DFT results

compound, space group, case, functional, remark, result
clean Ru(0001) surface, -, "Mo(C6H6)2 adsorbed, 1.01 nm² cell", rev-vdW-DF2//r²SCAN+rVV10, this method missed its lab check on desorption; a structure isn't fully relaxed; crowded by its periodic images; the adsorbed molecule has a nearly broken bond, "adsorption energy for molecular (undissociated) adsorption, negative if favourable -3.97 eV"
alpha-Al₂O₃, "R3̄c, No. 167", "P dopant on an Al site (P(Al)), charge -1, spin 1/2, about C3 symmetry, nucleus: P with 3 O at 1.88 to 1.90 Å, part of the defect and with the most spin", HSE06, the isotropic part lacks core polarization, smallest-magnitude principal value of the ³¹P hyperfine tensor 441 MHz; ³¹P hyperfine parameter Ayy (principal value of intermediate magnitude) -569 MHz; ³¹P HFC Azz (principal value of largest magnitude) -569 MHz
gaseous Si2H3, -, name: disilenyl radical, CCSD(T)//ωB97X-D3(BJ), not checked against measurements; spin-contaminated, vertical IE 8.50 eV
atomic Al adlayer on Ir(211), -, 1.09 nm² cell, r²SCAN+rVV10//rev-vdW-DF2, not checked against measurements, "mean formation energy per adsorbate at 0.9 per nm², against Al(s) -2.49 eV; mean formation energy per adsorbate at 3.7 per nm², against Al(s) -2.40 eV; mean formation energy per adsorbate at 5.5 per nm², against Al(s) -2.26 eV; mean formation energy per adsorbate at 7.3 per nm², against Al(s) -2.08 eV; mean formation energy per adsorbate at 11.0 per nm², against Al(s) -1.85 eV; mean formation energy per adsorbate at 14.6 per nm², against Al(s) -1.38 eV"
gamma-MoC, P-6m2, r2SCAN structure, LAK, -, "ballistic-limit conductance per cross-sectional area, current crossing the (0001) plane 0.317 ×10¹⁵ S/m²; ballistic-limit conductance per cross-sectional area, current crossing the (101̄0) plane 0.419 ×10¹⁵ S/m²; ballistic-limit conductance per cross-sectional area, current crossing the (112̄0) plane 0.421 ×10¹⁵ S/m²; ballistic-limit conductance per cross-sectional area, current crossing the (101̄1) plane 0.419 ×10¹⁵ S/m²"
reaction SiN(C(CH3)(NCH(CH3)2))(CH(CH3)2)* → iPr-amd* + Si* on Si-terminated NiSi2(111), -, "iPr-amd: N,N'-diisopropylacetamidinate", optB88-vdW//rev-vdW-DF2, not checked against measurements, reaction energy at infinite separation of the adsorbed species -0.36 eV
rutile TiO₂, -, "Cu dopant on a Ti site (Cu(Ti)), charge -1, spin 1, about D2h symmetry", PBEsol on HSE06 geometries, -, total net spin on copper atoms 0.90 electrons; total net spin on oxygen atoms 1.02 electrons; total net spin on titanium atoms 0.08 electrons
TiB₂, "P6/mmm, No. 191", interstitial W diffusion, PBEsol on r²SCAN geometries, not checked against measurements, "migration barrier within the (001) plane 2.02 eV; upper bound on the migration barrier for three-dimensional diffusion 2.62 eV; energy of the true interstitial relative to the lowest-energy configuration, in which it occupies a host site 1.22 eV; Em for the direct interstitial mechanism, solute never residing on a host site 0.80 eV"